Simulation summary

* amorphous InGaZnO4 generated with a cooling rate of 3 K/ps, O atom (bonded to 1 In, 1 Ga and 2 Zn; 3.23 Å from the defect) at an O vacancy (charge +2; the missing O was bonded to 1 In and 2 Ga; nearest metals Ga at 2.4 Å, Zn at 2.7 Å, Ga at 2.7 Å, In at 2.8 Å and Zn at 2.8 Å): HSE06 on r2SCAN geometries (remark: such values missed their lab check; a learned potential made the glass) ¹⁷O quadrupolar coupling constant C_Q -1.52 MHz